Ga3AlP3Sb(11-20) surface (space group R3m, #160), 9.9 Å thick
functional: DFT-LDA
calculated min. direct gap: 0.822 eV

K4H4SeS3 (space group P1, #1)
functional: GGA-PBEsol
mixing energy relative to KHSe and KHS in the Cc structure: 0.274 meV per atom

Ce3CoAlS7 (space group P6_3, #173), neutral F interstitial, supercell of 24 atoms
functional: optB88-vdW+SOC
density of states within about 0.4 eV of the Fermi energy: 1.606 states/eV per atom
net spin magnetisation per cell: 6.706 μ_B
highest spin moment of any atom: 1.266 μ_B
largest orbital moment magnitude on any atom: 0.649 μ_B

CaCu5-type YCo5, Ni at the Co position (6-fold site), 6.67% Ni doping
functional: GGA-PBEsol
cell parameter a: 4.828 Å
length of lattice vector c: 3.895 Å
average distance from the impurity site to the 6 nearest atoms: 2.395 Å
relative change in mean atomic volume: 0.039 %

CsAcS2(11-20) surface (space group R3m, #160), 6.6 Å thick
functional: HSE06 hybrid DFT
surface energy: 0.6 J/m^2

ordered Cs0.5K0.5S (space group P-62m, #189)
functional: r2SCAN meta-GGA
formation energy from the elements: -1.1 eV per atom

cubic Laves phase YCo2
functional: PBEsol+DMFT
max. long-lived d moment (PM state): 0.397 μ_B
max. instantaneous d moment: 1.507 μ_B

In2Ga3P4Sb (space group P1, #1), neutral P vacancy (site 2 of 4), supercell of 30 atoms
functional: r2SCAN meta-GGA
average displacement of first-nearest-neighbor atoms away from the defect site: -0.115 Å
displacement d_max of the most displaced host atom: 0.799 Å

Sc6Al2O (space group Fm-3m, #225), S at the O position, substituted fraction x = 1/4
functional: r2SCAN+rVV10
substitutional energy: 3.3 eV

Li2HCl(11-20) surface (space group R-3m, #166), 15.0 Å thick
functional: GGA-PBEsol
electron affinity χ: 1.8 eV

VPt3S2Se6 (space group Pm, #6), two-dimensional structure, 2L
functional: HSE12s
magnetic moment: 0.1 μB per atom

Ge2OF4 (space group Cc, #9), neutral O vacancy, supercell of 28 atoms
functional: HSE06 hybrid DFT
calculated maximum gap around the Fermi energy: 4.651 eV
calculated E_LUMO − E_HOMO: 4.651 eV

Hf4SbAs2P (space group P-6m2, #187), Pb at the Sb position, substituted fraction x = 1/4
functional: r2SCAN+SOC
density of states within about 0.4 eV of the Fermi energy: 0.299 states/eV per atom

Ti3Nb3Pt2 (space group R32, #155)
functional: SOGGA
formation energy from the elements: -0.6 eV per atom

Cs3TaO4(100) surface (space group I-42m, #121), 15.3 Å thick
functional: r2SCAN meta-GGA
valence band maximum below the vacuum level: 4.8 eV

Cd2ZnSe3 (space group P31m, #157), As at the Se position (next to 3 Cd and 1 Zn), substituted fraction x = 1/18
functional: DFT-LDA
remark: doubtful: it includes the strain energy of another functional's geometry
substitutional energy: 1.9 eV

Ba4CaAg (space group P4/mmm), (110) surface, 8.7 Å film
functional: PET-OMAD-S (machine-learned potential)
surface energy: 0.3 J/m^2

Sn2SbAsSTe4 (space group C2/m, #12)
functional: rev-vdW-DF2
formation energy from the elements: -0.2 eV per atom

Bi5S8 (space group F-43m, #216)
functional: r2SCAN meta-GGA
cell parameter a: 11.64 Å

MgLa4Ru (space group F-43m, #216), Mn at the Ru position, substituted fraction x = 1/4
functional: HSE06 hybrid DFT
remark: doubtful: it includes the strain energy of another functional's geometry
substitutional energy: 1.7 eV

FeCo3Ga2 (space group P-3m1, #164)
functional: r2SCAN meta-GGA
density of states within about 0.4 eV of the Fermi energy: 0.437 states/eV per atom
spin polarization ratio near the Fermi energy: -2.63 %
highest spin moment of any atom: 2.918 μ_B

zinc orthosilicate-V, Mn at the Si position, substituted fraction x = 1/4
functional: r2SCAN-L
net spin magnetisation per cell: 3 μ_B
highest spin moment of any atom: 2.582 μ_B

Ti2VB2 (space group P4/mbm, #127), neutral antisite Ti on the vanadium sublattice, 30-site supercell, all Δμ = 0 relative to the elemental phases
functional: DFT-LDA
remark: doubtful: it includes the strain energy of another functional's geometry
defect formation energy: 0.1 eV

enargite-type copper(I) tetrathiophosphate, Hf at the Cu position (site 1 of 2), substituted fraction x = 1/12
functional: GGA-PBEsol
remark: doubtful
net spin magnetisation per cell: 0.000 μ_B
highest spin moment of any atom: 0.000 μ_B

ZrNb3CN3 (space group P3m1), (11-20) surface, 6.1 Å film
functional: r2SCAN meta-GGA
E_vac − E_F: 3.9 eV

Ca3N2 (tricalcium dinitride) (space group C2/m, #12)
functional: HSE06 hybrid DFT
min. internuclear distance: 2.320 Å

ordered W0.75Mo0.25C, (100)-cut slab, thickness ≈ 7 Å, indexed as {11-20} in the underlying hexagonal cell
functional: mBEEF
remark: doubtful
density of states within about 0.2 eV of the Fermi energy: 0.326 states/eV per atom

Pd7InSb2 (space group I4/mmm, #139)
functional: PET-MAD-S 1.6 (machine-learned potential)
elastic constant C44: 58.45 GPa
Poisson's ratio (Voigt–Reuss–Hill average): 0.368
longitudinal wave speed c_L in a polycrystal: 4.141 km/s
isotropic aggregate V_S: 1.895 km/s
Debye temperature (elastic): 242.8 K

CrVO4-type indium(III) phosphate, Ge at the In position, substituted fraction x = 1/6
functional: r2SCAN-L
net spin magnetisation per cell: 1 μ_B
highest spin moment of any atom: 0.373 μ_B

AgCd2AlS4 (space group I-42m)
functional: DFT-LDA
K_0: 74 GPa

MgY2S4 (space group Cmc2_1, #36), neutral Y vacancy (6-fold site), 28-site supercell, all Δμ = 0 relative to the elemental phases
functional: GGA-PBEsol
defect formation energy: 9.0 eV

CoPtPdNi(100) surface (space group I-4m2, #119), 3.8 Å thick
functional: SOGGA
remark: doubtful: it includes the strain energy of another functional's geometry
surface energy: 2.4 J/m^2